DFT results

## aluminum nitride, complex of a Li substitutional on Al and a S substitutional on N (Li(Al)–S(N)), charge +1, spin 1, about Cs symmetry, nucleus: N with 4 Al at 1.88 to 1.90 Å, 2.91 Å from the atom with the most spin, mean of 2 alike
HSE06 hybrid DFT results
principal component of A(¹⁴N) with the smallest absolute value: 0.20 MHz
¹⁴N A-tensor eigenvalue of intermediate magnitude: 0.21 MHz
largest-magnitude principal value of the ¹⁴N hyperfine tensor: 3.88 MHz
core-polarization correction to the ¹⁴N Fermi-contact hyperfine coupling: -1.12 MHz